DFT results

At the DFT-HSE06 level, MnPdO4 in Cmmm shows a calculated minimum direct energy gap of 1.16 eV. At the r2SCAN+rVV10 level, a zinc blende gallium bismide(100) slab shows a surface energy per unit area of 0.63 J/m². At the DFT-r2SCAN level, a lutetium nickelate(11-3) slab in Pnma, #62 shows a surface energy per unit area of 1.53 J/m². At the DFT-r2SCAN level, the (010) surface of NbMo3 in Immm shows a work function of 4.50 eV. According to DFT-r2SCAN, Li2ZnF4 in C2/m has a formation enthalpy of -2.90 eV/atom. According to r2SCAN+rVV10, CdInAlS4 in I-4, #82 has a crystal density of 3.75 g/cm^3, a ΔE vs. competing phases of 25 meV per atom and an E_coh of 3.82 eV/atom. At the DFT-r2SCAN level, a Pr3Nd2N4(01-13) slab in P-3m1, #164 shows a surface energy per unit area of 0.81 J/m². According to r2SCAN+D4, BiScS3 in P21/m, #11 has a net magnetization of 0.00 Bohr magnetons per atom. At the r2SCAN+rVV10 level, Ag2CdSiSeS3 in Pmn21 shows a modulus of rigidity of 14 GPa and a Young's modulus E of 40 GPa. At the perturbation theory (r2SCAN) level, Cu2MgSiSe3S in Cm, #8 shows an ε∞ (AMSET input) of 6.9. According to r2SCAN+DMFT at 600 K with a fixed double counting, Mn2Ni5Ge in Pbam has a relative change in ρ at one-tenth of the assumed scattering rate of 19 %, a S²σ (paramagnetic, DMFT, T = 600 K) of 0.0 μW/(cm K²) and a paramagnetic DMFT electronic thermal conductivity at 600 K of 11.7 W/m-K. According to Meep, on r2SCAN, β-Nb2N in P-31m has a wire-grid polarizer extinction ratio at 365 nm of 35.3 dB and a WGP transmission T (λ = 365 nm) of 65 %.